First-principles data

With rev-vdW-DF2, we obtain for Ir(EtCp)(CO)2 adsorbed on Ir(111) a nearest-neighbour distance from adsorbate Ir to surface Ir of 2.57 Å, a shortest C–Ir bond length between adsorbate and surface of 1.97 Å, a max. C-C bond length (adsorbate) of 1.52 Å, a max. Ir-C bond length (adsorbate) of 2.15 Å and a max. C-O bond length (adsorbate) of 1.18 Å.